First-principles data

[PBEsol ΔSCF on r2SCAN+rVV10 geometries] hydroxylated α-Al2O3(0001) slab carrying 15.3 bridging OH groups per square nanometer of surface, Cl atom (in Cl2Hf; bonded to Hf; accepting an H bond from O) of the adsorbed product of the step O-H* + O-HfCl3* → (O)2HfCl2* + HCl (earlier: HfCl4 binds at O-H and loses Cl as HCl), areal coverage of 0.73 per square nanometer (remark: not checked against measurements; the product may have lower forms): core-level Cl 2p3/2 binding-energy shift (relative to Cl bonded to Hf in gaseous HfCl4) = -3.33 eV
[PBEsol ΔSCF on r2SCAN+rVV10 geometries] bare Ru(0001) slab, Cl atom (bonded to Nb) of intact adsorbed NbCl5, areal coverage of 0.99 per square nanometer (remark: not checked against measurements; a charge-transfer final state, so the main line may lie higher): core-level Cl 2p3/2 binding-energy shift (relative to Cl bonded to Nb in gaseous NbCl5, 2.27 Å from its heavy neighbour, after adding the adsorbate-free surface's work function) = -3.36 eV
[r2SCAN ΔSCF on r2SCAN+rVV10 geometries] Mo(110) surface with a 1/2 ML (2×1) oxygen overlayer in threefold sites, Cl atom (in Cl4Ta; bonded to Ta, and to 2 Mo of the surface) of reacted TaCl5 (split into Cl4Ta (on Mo and O) and Cl (on Mo)), areal coverage of 0.89 per square nanometer (remark: not checked against measurements; other products may be lower): core-level Cl 2p3/2 binding-energy shift (relative to Cl bonded to Ta in gaseous TaCl5, the mean over its unlike such atoms, after adding the adsorbate-free surface's work function) = -1.92 eV, initial-state part of the Cl 2p3/2 shift (relative to Cl bonded to Ta in gaseous TaCl5, the mean over its unlike such atoms, after adding the adsorbate-free surface's work function) = 0.49 eV, final-state (screening) part of the Cl 2p3/2 shift (relative to Cl bonded to Ta in gaseous TaCl5, the mean over its unlike such atoms, after adding the adsorbate-free surface's work function) = -2.41 eV
[PBEsol ΔSCF on r2SCAN+rVV10 geometries] α-cristobalite SiO2 (101) with silanol number αOH = 4.9 nm⁻² (single silanols), Cl atom (in BCl2; bonded to B; one of 2 alike) of the adsorbed product of the step O-H* + BCl3 → O-BCl2* + HCl, areal coverage of 0.61 per square nanometer (remark: not checked against measurements; the product may have lower forms): core-level Cl 2p3/2 binding-energy shift (relative to Cl bonded to B in gaseous BCl3) = -0.99 eV
[PBEsol ΔSCF on r2SCAN+rVV10 geometries] bare Cu(111) slab, Cl atom (bonded to 3 Cu of the surface) of reacted Si(nPr)Cl3 (split into C3H7Cl2Si (on Cu) and Cl (on Cu)), areal coverage of 1.14 per square nanometer (remark: not checked against measurements; other products may be lower): core-level Cl 2p3/2 binding-energy shift (relative to Cl bonded to Si in gaseous Si(nPr)Cl3, after adding the adsorbate-free surface's work function) = -2.82 eV
[RPBE ΔSCF on r2SCAN+rVV10 geometries] clean (110) surface of RuAl, Cl atom (bonded to Al and 2 Ru of the surface) of reacted AlMe2Cl (split into C2H6Al (on Ru) and Cl (on Al and Ru)), areal coverage of 1.00 per square nanometer (remark: not checked against measurements; other products may be lower): core-level Cl 2p3/2 binding-energy shift (relative to Cl bonded to Al in gaseous AlMe2Cl, after adding the adsorbate-free surface's work function) = -1.81 eV
[r2SCAN ΔSCF on r2SCAN+rVV10 geometries] amorphous HfO2 with 6.7 OH per nm², Cl atom (in Cl4MoO; bonded to Mo, and to Hf of the surface) of reacted MoOCl4 (split into Cl3MoO (on O) and Cl (on Hf)), coverage 0.84 per nm² (remark: not checked against measurements; one small patch, and a learned potential made the glass; other products may be lower): core-level Cl 2p3/2 binding-energy shift (relative to Cl bonded to Mo in gaseous MoOCl4) = -2.97 eV, initial-state part of the Cl 2p3/2 shift (relative to Cl bonded to Mo in gaseous MoOCl4) = -2.39 eV, final-state (screening) part of the Cl 2p3/2 shift (relative to Cl bonded to Mo in gaseous MoOCl4) = -0.58 eV
[HSE06 ΔSCF on r2SCAN+rVV10 geometries] Si(100)-p(2×2) (clean, buckled dimers), Cl atom (bonded to Si of the surface) of reacted TaCl5 (split into Cl4Ta (on Si) and Cl (on Si)), areal coverage of 0.85 per square nanometer (remark: not checked against measurements; other products may be lower): core-level Cl 2p3/2 binding-energy shift (relative to Cl bonded to Ta in gaseous TaCl5, the mean over its unlike such atoms) = -2.06 eV